dehydrated amorphous SiO2 with strained, exposed Si sites and 1.4 free OH/nm², surface O atom (bonded to Si, and to Hf of the adsorbate; 0.2 Å below the adsorbate-free surface's top heavy atom) beside reacted HfI4 (inserted into a surface Si-O bond), surface concentration Γ = 0.69 nm⁻²; PBEsol ΔSCF on r2SCAN+rVV10 geometries (remark: its lab check passed, but had no case like this; one small patch, and a learned potential made the glass; the surface is metastable, as it has a lower form; other products may be lower); core-level O 1s binding energy (from the vacuum level of the adsorbate-free surface, calibrated to one measured line) 537.15 eV; core-level O 1s binding-energy shift (relative to the substrate's own line) -1.02 eV